Compound, Space group, Method, Result
trigonal KCaPuCl6, P-31c, r2SCAN+rVV10, magnetization 0.21 T
orthorhombic Li2ZnRhF8, Cmmm, r2SCAN meta-GGA, magnetization 0.088 T
cubic K4Np3MoO12, Im-3m, r2SCAN meta-GGA, magnetization 0.12 T
orthorhombic Sc2ZrPt, Cmcm, r2SCAN meta-GGA, magnetization 0.064 T; P(EF) 8 %